First-principles data

PBEsol on r2SCAN+rVV10 geometries predicts that a free-standing (-111) film of 6 cation layers cut from monoclinic (P21/c) Hf0.5Zr0.5O2 (Hf and Zr in alternate planes, with 2 H2O taken up on each face, doped with 2 N for O and 1 O vacancy per 44 Å² cell, dopants in the middle layers) (remark: not checked against measurements; sensitive to the arrangement of H; its sign can depend on which middle layer the dopants took) has a dopant-induced change in the vacuum energy difference across the slab (surface with higher E_vac before doping minus the opposite surface) of 0.23 eV.